## Y3Pt2 (R-3)
r2SCAN meta-GGA results
density ρ: 8.97 g/cm3
formation energy ΔE_cp relative to the most competing phases: 11 meV/atom
cohesive energy per atom: 5.87 eV/atom
N(E_F): 1.13 per eV per atom

## O2PbPd (Imma)
r2SCAN+rVV10 results
density ρ: 9.61 g/cm3
formation energy ΔE_cp relative to the most competing phases: -21 meV/atom
cohesive energy per atom: 4.28 eV/atom
N(E_F): 0.02 per eV per atom

## Br2Eu2H4Zn (C2/c)
r2SCAN meta-GGA results
mean atomic volume: 18 Å^3/atom

## K2MnO2 (Immm)
HSE06 hybrid DFT results
calculated min. direct gap: 3.22 eV
density ρ: 3.34 g/cm3

## Rb3V5O14 (P31m)
r2SCAN+U results
net magnetic moment μ: 0.0 μB per atom

## ORb2 (P21/c)
DD-r2SCANH with spin-orbit coupling results
calculated band gap: 3.8 eV

## ordered Rb0.5Na0.5SiH3 (Cm)
r2SCAN meta-GGA results
formation energy ΔE_cp relative to the most competing phases: 19 meV/atom

## LiCoPO4 (Cc)
r2SCAN+U results
density ρ: 3.08 g/cm3
formation energy ΔE_cp relative to the most competing phases: 12 meV/atom

## K3O2Tl (P-4m2)
DD-r2SCANH with spin-orbit coupling results
calculated band gap: 2.3 eV

## Cl7TiY (R3)
r2SCAN+D4 results
E_f: -2.1 eV/atom

## Gd3InN (Pm-3m)
DFT (PBE) results
net magnetic moment μ: 0.0 μB per atom

## LaOBr (P213)
HSEsol results
net magnetic moment μ: 0.0 μB per atom

## MoNbO6Sr2 (P4/mbm)
r2SCAN meta-GGA results
mean atomic volume: 13 Å^3/atom

## Ag2RuNbO6 (R3)
r2SCAN meta-GGA results
calculated min. direct gap: 1.01 eV

## Cl2Co (P42/nmc)
r2SCAN+U+rVV10 results
density ρ: 3.03 g/cm3
formation energy ΔE_cp relative to the most competing phases: 69 meV/atom
measured: Cl2Co (hexagonal, R-3m): density = 3.36 g/cm³ (298 K)

## AsKZn (P-6m2)
AFQMC on cohesion (against r2SCAN) results
ΔE_coh (AFQMC − DFT): -0.04 eV/atom

## Ni5O12W2 (P-31m)
r2SCAN+U results
calculated band gap: 2.0 eV

## CaCoRu2Si2 (Cmmm)
r2SCAN meta-GGA results
net magnetic moment μ: 0.0 μB per atom

## F6HgSn (R-3)
r2SCAN meta-GGA results
mean atomic volume: 15 Å^3/atom

## O12Os2Sr4TiZn (P-1)
r2SCAN meta-GGA results
mean atomic volume: 12 Å^3/atom

## CaRhSi3 (Cmmm)
r2SCAN meta-GGA results
mean atomic volume: 18 Å^3/atom

## CrO4Si (I41md)
r2SCAN+U results
mean atomic volume: 9 Å^3/atom

## ScFeSi (Pnma)
DFT (PBE) results
density ρ: 4.86 g/cm3
formation energy ΔE_cp relative to the most competing phases: 8 meV/atom
cohesive energy per atom: 5.21 eV/atom
N(E_F): 1.17 per eV per atom

## FeLiO4Pb2 (C2)
r2SCAN+U results
calculated band gap: 2.0 eV